DFT results

crystal	theory	remark	result	experimental value
Co₂AlSi₂(112̄0) [P3̄m1]/yttrium sulfide (101̄) [P2₁/m]	r2SCAN+rVV10	this method failed a lab check: work of separation	work of separation 0.908 J/m²	-
lanthanum yttrium oxide (110) [Pnma]/4H silicon carbide (101̄0)	r2SCAN+rVV10	-	work of separation 2.28 J/m²; shortest distance across 1.62 Å; interface dipole -2.03 eV	-
TiRu(100) [Pm3̄m]/yttrium antimonide (100) [Fm3̄m]	r2SCAN+rVV10	-	work of separation 3.65 J/m²; shortest distance across 2.77 Å; contact potential -0.145 eV	-
Fm-3m Cu(110) on Cmcm Pd3S(110)	r2SCAN+rVV10	-	work of separation 3.48 J/m²; shortest distance across 2.26 Å; contact potential -0.550 eV	-
sodium magnesium fluoride (001) [Pnma]/strontium manganite (110) [Pm3̄m], fit 2	r2SCAN+rVV10	-	work of separation 2.03 J/m²; shortest distance across 2.00 Å; interface dipole -0.0491 eV	-
zirconia(001) (baddeleyite type) with a silver(111) overlayer	r2SCAN+rVV10	this method failed a lab check: a work of adhesion's change between two substrates	work of separation 0.750 J/m²; work of adhesion (at most twice the metal's surface energy) 0.751 J/m²; contact angle 113 degrees	Ag on ZrO2: work of adhesion 0.43 J/m² (liquid metal)
Cu₂SiSe₃(010) [Cc]/barium metaniobate (010) [C222₁]	r2SCAN+rVV10	-	work of separation 0.893 J/m²; shortest distance across 1.66 Å; interface dipole 1.27 eV	-
titanium(101̄1) [P6₃/mmc]/barium oxide (100) [Fm3̄m]	r2SCAN+rVV10	this method failed a lab check: work of separation	work of separation 1.90 J/m²	-
cobalt(0001) [P6₃/mmc]/platinum(111) [Fm3̄m]	r2SCAN+rVV10	-	work of separation 4.54 J/m²; shortest distance across 2.44 Å; contact potential -0.628 eV	-
alumina(011̄2) [R3̄c]/strontium cyanamide (112̄0) [R3̄m], fit 2	r2SCAN+rVV10	-	work of separation 1.12 J/m²; shortest distance across 1.96 Å; interface dipole 2.12 eV	-
copper(111) [Fm3̄m]/Ti₂InN(0001) [P6₃/mmc]	r2SCAN+rVV10	-	work of separation 4.28 J/m²; shortest distance across 2.41 Å; contact potential 0.0147 eV	-
calcium fluoride (110) [Fm3̄m]/K₃OI(110) [Pm3̄m]	r2SCAN+rVV10	-	work of separation 0.351 J/m²; shortest distance across 2.58 Å; interface dipole 0.291 eV	-
ruthenium dioxide (110) [P4₂/mnm]/indium monotelluride (111) [Fm3̄m], fit 4	r2SCAN+rVV10	-	work of separation 1.48 J/m²; shortest distance across 2.03 Å; contact potential 1.37 eV	-
potassium chloride (100) [Fm3̄m]/zinc indium telluride (001) [I4̄], fit 2	r2SCAN+rVV10	-	work of separation 0.326 J/m²; shortest distance across 2.82 Å; interface dipole -1.92 eV	-
Nb₅N₆(0001) [P6₃/mcm]/strontium selenide (100) [Fm3̄m]	r2SCAN+rVV10	this method failed a lab check: work of separation	work of separation 1.06 J/m²	-
zinc sulfide (111)A [F4̄3m]/yttrium oxyfluoride (0001) [R3̄m]	r2SCAN+rVV10	-	work of separation 0.689 J/m²; shortest distance across 2.16 Å; interface dipole 0.554 eV	-
RbSmSe₂(101̄1) [R3̄m]/gallium arsenide (110) [F4̄3m]	r2SCAN+rVV10	-	work of separation 0.192 J/m²; shortest distance across 3.34 Å; interface dipole -0.730 eV	-
sodium lutetium sulfide (0001) [R3̄m]/RbDyO₂(101̄4) [R3̄m]	r2SCAN+rVV10	-	work of separation 0.705 J/m²; shortest distance across 2.17 Å; interface dipole -0.638 eV	-
zinc selenide (110) [F4̄3m]/copper aluminum diselenide (110) [I4̄2d]	r2SCAN+rVV10	-	work of separation 1.12 J/m²; shortest distance across 2.37 Å; interface dipole -0.308 eV	-
barium sulfide (100) [Fm3̄m]/zirconia(111) [Fm3̄m]	r2SCAN+rVV10	-	work of separation 0.631 J/m²; shortest distance across 2.66 Å; interface dipole -1.40 eV	-
tantalum disulfide (0001) [P6₃/mmc]/nickel carbide (112̄3) [R3̄c]	r2SCAN+rVV10	-	work of separation 1.72 J/m²; shortest distance across 2.11 Å; contact potential 0.941 eV	-
boron phosphate (100) [I4̄]/SiGe(110) [F4̄3m]	r2SCAN+rVV10	-	work of separation 0.561 J/m²; shortest distance across 1.73 Å; interface dipole 0.624 eV	-
silver bromide (111) [Fm3̄m]/Sr₂PdO₃(001) [Immm]	r2SCAN+rVV10	-	work of separation 0.797 J/m²; shortest distance across 2.21 Å; interface dipole 2.00 eV	-
bilayer Ta₂AgF₁₂	r2SCAN+rVV10	-	work of separation 0.264 J/m²; shear stiffness 20.9 GPa/nm; gap between the layers' outermost nuclei 0.784 Å	-